With MACE-MPA-0 (machine-learned potential), we obtain for ZrTiGe (zirconium titanium germanide) [#189] an isotropic shear modulus μ (Hill approximation) of 78.75 GPa, a Young's modulus E in the Hill approximation of 199.1 GPa, a second-order elastic constant C11 of 241.9 GPa, a second-order elastic constant C12 of 96.67 GPa, a second-order elastic constant C13 of 100.5 GPa and a second-order elastic constant C33 of 192.9 GPa. Calculations on InGa2P3 [Imm2] with PET-OMAD-S (machine-learned potential) yield an isotropic shear modulus μ (Hill approximation) of 37.23 GPa, a Young's modulus E in the Hill approximation of 95.51 GPa, a Poisson's ratio (Voigt–Reuss–Hill average) of 0.283, an empirically estimated Vickers hardness of 5.622 GPa, a polycrystalline longitudinal sound velocity of 5.275 km s⁻¹ and a polycrystalline transverse sound velocity of 2.904 km s⁻¹. With MACE-MPA-0 (machine-learned potential), we obtain for yttrium orthoniobate [#141] an isotropic shear modulus μ (Hill approximation) of 27.54 GPa, a Young's modulus E in the Hill approximation of 76.88 GPa, a ΔE relative to I41/a of 81.34 meV atom⁻¹, a Poisson's ratio (Voigt–Reuss–Hill average) of 0.396, a polycrystalline longitudinal sound velocity of 5.981 km s⁻¹ and a polycrystalline transverse sound velocity of 2.483 km s⁻¹. Calculations on Sn2Ge7Si [Cm] with MACE-MPA-0 (machine-learned potential) yield an isotropic shear modulus μ (Hill approximation) of 29.96 GPa, a Young's modulus E in the Hill approximation of 77.54 GPa, a Poisson's ratio (Voigt–Reuss–Hill average) of 0.294, an empirically estimated Vickers hardness of 4.525 GPa, a polycrystalline longitudinal sound velocity of 4.476 km s⁻¹ and a polycrystalline transverse sound velocity of 2.418 km s⁻¹. With PET-OMat-S+D3(BJ) (machine-learned potential), we obtain for Cs2SiCl5Br [#107] an isotropic shear modulus μ (Hill approximation) of 6.16 GPa, a Young's modulus E in the Hill approximation of 15.88 GPa, a second-order elastic constant C11 of 21.92 GPa, a second-order elastic constant C12 of 7.10 GPa, a second-order elastic constant C13 of 9.50 GPa and a second-order elastic constant C33 of 17.01 GPa. Calculations on MgZn4SeTe4 [#160] with PET-OMat-S (machine-learned potential) yield an isotropic shear modulus μ (Hill approximation) of 18.89 GPa, a Young's modulus E in the Hill approximation of 49.25 GPa, a second-order elastic constant C11 of 70.76 GPa, a second-order elastic constant C12 of 28.92 GPa, a second-order elastic constant C13 of 23.88 GPa and a second-order elastic constant C33 of 80.90 GPa. With SevenNet-l3i5 (machine-learned potential), we obtain for Sr2CrO2Cl2 [#139] (remark: not the ground state) an isotropic shear modulus μ (Hill approximation) of 31.26 GPa, a Young's modulus E in the Hill approximation of 80.34 GPa, a second-order elastic constant C11 of 158.6 GPa, a second-order elastic constant C12 of 75.37 GPa, a second-order elastic constant C13 of 32.25 GPa and a second-order elastic constant C33 of 57.69 GPa. Calculations on WMoPd4 [P4/mmm] with PET-OMAD-S (machine-learned potential) yield an isotropic shear modulus μ (Hill approximation) of 96.70 GPa, a Young's modulus E in the Hill approximation of 253.2 GPa, a second-order elastic constant C11 of 377.6 GPa, a second-order elastic constant C12 of 118.9 GPa, a second-order elastic constant C13 of 168.6 GPa and a second-order elastic constant C33 of 323.0 GPa. With GGA-PBEsol, we obtain for LuBiO4 (lutetium bismuth oxide) [#13] an isotropic shear modulus μ (Hill approximation) of 27.66 GPa, a Young's modulus E in the Hill approximation of 77.93 GPa, a Poisson's ratio (Voigt–Reuss–Hill average) of 0.409, a polycrystalline longitudinal sound velocity of 4.257 km s⁻¹ and a polycrystalline transverse sound velocity of 1.671 km s⁻¹. With PET-MAD-S 1.6 (machine-learned potential), we obtain for InAl2PAs2 [#119] an isotropic shear modulus μ (Hill approximation) of 36.93 GPa, a Young's modulus E in the Hill approximation of 93.54 GPa, a second-order elastic constant C11 of 123.2 GPa, a second-order elastic constant C12 of 27.50 GPa, a second-order elastic constant C13 of 50.05 GPa and a second-order elastic constant C33 of 99.56 GPa. Calculations on Nb6CN5 [#162] with PET-MAD-S 1.6 (machine-learned potential) yield an isotropic shear modulus μ (Hill approximation) of 183.4 GPa, a Young's modulus E in the Hill approximation of 444.5 GPa, a second-order elastic constant C11 of 504.0 GPa, a second-order elastic constant C12 of 178.0 GPa, a second-order elastic constant C13 of 88.16 GPa and a second-order elastic constant C33 of 598.3 GPa. With PET-OMat-S (machine-learned potential), we obtain for Ga2AlP2As [#119] an isotropic shear modulus μ (Hill approximation) of 44.73 GPa, a Young's modulus E in the Hill approximation of 111.2 GPa, a second-order elastic constant C11 of 139.4 GPa, a second-order elastic constant C12 of 26.18 GPa, a second-order elastic constant C13 of 51.33 GPa and a second-order elastic constant C33 of 112.2 GPa. With PET-OMAD-S (machine-learned potential), we obtain for HfMoSi (hafnium molybdenum silicide) [#69] an isotropic shear modulus μ (Hill approximation) of 95.37 GPa, a Young's modulus E in the Hill approximation of 241.9 GPa, a Poisson's ratio (Voigt–Reuss–Hill average) of 0.268, a polycrystalline longitudinal sound velocity of 5.342 km s⁻¹, a polycrystalline transverse sound velocity of 3.007 km s⁻¹ and a Debye temperature ΘD from the average sound velocity of 396.3 K. With MACE-MPA-0 (machine-learned potential), we obtain for CoHgC4N4Se3S [#1] an isotropic shear modulus μ (Hill approximation) of 4.96 GPa, a Young's modulus E in the Hill approximation of 12.59 GPa, a Poisson's ratio (Voigt–Reuss–Hill average) of 0.271, a polycrystalline longitudinal sound velocity of 2.219 km s⁻¹, a polycrystalline transverse sound velocity of 1.245 km s⁻¹ and a Debye temperature ΘD from the average sound velocity of 144.1 K. Calculations on MgPb3Ga4O10 (magnesium lead gallium oxide) [#1] with r2SCAN meta-GGA yield an isotropic shear modulus μ (Hill approximation) of 33.47 GPa, a Young's modulus E in the Hill approximation of 85.47 GPa, a Poisson's ratio (Voigt–Reuss–Hill average) of 0.277, a polycrystalline longitudinal sound velocity of 3.990 km s⁻¹ and a polycrystalline transverse sound velocity of 2.216 km s⁻¹. With PET-OMAD-S (machine-learned potential), we obtain for MgScS2 [R-3m] an isotropic shear modulus μ (Hill approximation) of 49.82 GPa, a Young's modulus E in the Hill approximation of 125.6 GPa, a second-order elastic constant C11 of 147.1 GPa, a second-order elastic constant C12 of 52.32 GPa, a second-order elastic constant C13 of 61.14 GPa and a second-order elastic constant C33 of 145.1 GPa. With PET-MAD-S 1.6 (machine-learned potential), we obtain for TiNbIr6 intermetallic [#123] an isotropic shear modulus μ (Hill approximation) of 186.7 GPa, a Young's modulus E in the Hill approximation of 455.8 GPa, a second-order elastic constant C11 of 461.7 GPa, a second-order elastic constant C12 of 181.7 GPa, a second-order elastic constant C13 of 177.9 GPa and a second-order elastic constant C33 of 451.1 GPa. Calculations on BeMgGe2As4 [#121] with PET-OMat-S (machine-learned potential) yield an isotropic shear modulus μ (Hill approximation) of 32.78 GPa, a Young's modulus E in the Hill approximation of 82.81 GPa, a second-order elastic constant C11 of 93.21 GPa, a second-order elastic constant C12 of 39.99 GPa, a second-order elastic constant C13 of 44.48 GPa and a second-order elastic constant C33 of 80.59 GPa. Calculations on Cd3Zn2Se2Te3 [#160] with PET-OMat-S (machine-learned potential) yield an isotropic shear modulus μ (Hill approximation) of 16.46 GPa, a Young's modulus E in the Hill approximation of 43.51 GPa, a second-order elastic constant C11 of 66.31 GPa, a second-order elastic constant C12 of 29.21 GPa, a second-order elastic constant C13 of 25.20 GPa and a second-order elastic constant C33 of 73.91 GPa. With PET-OMAD-S+D3(BJ) (machine-learned potential), we obtain for Ag2CdSnTe4 (silver cadmium tin telluride) [#121] an isotropic shear modulus μ (Hill approximation) of 12.36 GPa, a Young's modulus E in the Hill approximation of 34.20 GPa, a second-order elastic constant C11 of 58.12 GPa, a second-order elastic constant C12 of 44.47 GPa, a second-order elastic constant C13 of 44.13 GPa and a second-order elastic constant C33 of 59.16 GPa. With MACE-MPA-0 (machine-learned potential), we obtain for Co3InAl2 intermetallic [#123] an isotropic shear modulus μ (Hill approximation) of 84.98 GPa, a Young's modulus E in the Hill approximation of 216.4 GPa, a second-order elastic constant C11 of 256.0 GPa, a second-order elastic constant C12 of 108.8 GPa, a second-order elastic constant C13 of 123.7 GPa and a second-order elastic constant C33 of 210.2 GPa. With PET-OMAD-S+D3(BJ) (machine-learned potential), we obtain for YSc2AlInN5 [#8] an isotropic shear modulus μ (Hill approximation) of 125.0 GPa, a Young's modulus E in the Hill approximation of 308.6 GPa, a highest Γ-point phonon frequency of the simulation cell of 652.8 cm^-1, a Poisson's ratio (Voigt–Reuss–Hill average) of 0.234, a polycrystalline longitudinal sound velocity of 7.910 km s⁻¹ and a polycrystalline transverse sound velocity of 4.662 km s⁻¹. Calculations on Ti4GaB2S [#187] with MACE-MPA-0 (machine-learned potential) yield an isotropic shear modulus μ (Hill approximation) of 81.43 GPa, a Young's modulus E in the Hill approximation of 203.1 GPa, a second-order elastic constant C11 of 219.3 GPa, a second-order elastic constant C12 of 74.73 GPa, a second-order elastic constant C13 of 92.95 GPa and a second-order elastic constant C33 of 251.2 GPa. With Stillinger-Weber (force field), we obtain for Hg3Zn4S7 (mercury zinc sulfide) [#119] an isotropic shear modulus μ (Hill approximation) of 21.97 GPa, a Young's modulus E in the Hill approximation of 60.21 GPa, a second-order elastic constant C11 of 123.2 GPa, a second-order elastic constant C12 of 52.70 GPa, a second-order elastic constant C13 of 61.73 GPa and a second-order elastic constant C33 of 99.86 GPa.